Calculated properties

Calculations on the (001) surface of WNiB2 in P2_1/m (nonmagnetic calculation) with DFT-r2SCAN yield a work function of 5.0 eV.